Calculated properties

r2SCAN+rVV10 gives one molecule of H2S on freestanding holey graphene with one carbon hexagon removed and the 6 C atoms bordering the hole exchanged for N (remark: r2SCAN+rVV10 missed its lab check on the few such cases measured; the molecule can also react with the sheet) an energy at the top of the permeation barrier, measured from the gas-phase level of 0.79 eV, an adsorption energy (in its physisorption well on the way in, negative if bound) of -0.480 eV and an adsorption energy (in its physisorption well on the way out, negative if bound) of -0.420 eV. HSE06-D3(BJ) on r2SCAN+rVV10 geometries predicts that one H2O molecule on free-standing monolayer h-BN with a triangular nine-atom hole (six B and three N) whose 9 rim atoms each carry one H (remark: r2SCAN+rVV10 missed its lab check on the few such cases measured; the top lies outside the opening, and another way may avoid it; partly strain, at r2SCAN+rVV10's lattice constant; only a gas that has settled in a well meets a barrier) has an energy at the top of the permeation barrier, measured from the gas-phase level of -0.31 eV.